At the DFT (r2SCAN) level, TiSn3O8 (Cmmm) shows a formation enthalpy of -2.21 eV per atom.
According to DFT (r2SCAN), FePt2Hg (P4/mmm) has a bulk modulus K of 170 GPa.
At the DFT (r2SCAN) level, FeSi (P6/mmm) shows a volumetric mass density of 5.38 g/cm³, an E_hull (compound itself excluded from the hull) of 130 meV/atom, a cohesive energy of 4.81 eV per atom and a N(E_F) of 0.50 per eV per atom. As measured, FeSi (cubic, P213) has a density of 6.1 g/cm³ (298 K).
At the DFT (r2SCAN) level, interstitial C in Ti6TaPd9 (P4/mmm) shows a single-atom carbon binding energy in the host of 2.00 eV, a change in cell volume induced by one extra carbon atom of 4.3 Å³ and a Δμ_tot of the cell upon incorporation of a single C atom of 0.00 Bohr magnetons.
At the DFT (r2SCAN) level, Hf2Ta2GaC3 (R-3m) shows a formation enthalpy of -0.78 eV per atom.
According to DFT (r2SCAN), Sc3V11C12 (R-3, no. 148) has a formation enthalpy of -0.61 eV per atom.
According to DFT (r2SCAN), Sc6V24C25 (Cm, no. 8) has a formation enthalpy of -0.64 eV per atom.
According to DFT (r2SCAN), Sc2Zr5GeSe14 (P-1) has an E_hull (compound itself excluded from the hull) of 28 meV/atom.
At the DFT (r2SCAN) level, Mn2Ti7N9 (Fm-3m, no. 225) (remark: the magnetic order is undecided) shows a highest magnetic moment on any atom of 3.60 Bohr magnetons, a magnetization of 0.00 T, an abs(P(E_F)) of 0.00 % and an E(lowest non-FM order) − E(FM) of -19 meV per magnetic atom.
At the DFT (r2SCAN) level, a (10-10)-oriented surface of Re3Ir (P63/mmc, no. 194) shows an E_surf of 2.99 J/m2.
At the r²SCAN+U level, TiO(SO4) (P4/n, no. 85) shows a magnetization M of 0.00 μB/atom.
According to DFT (r2SCAN), Ag2Hg2In (P-3m1, no. 164) has a bulk modulus K of 56 GPa.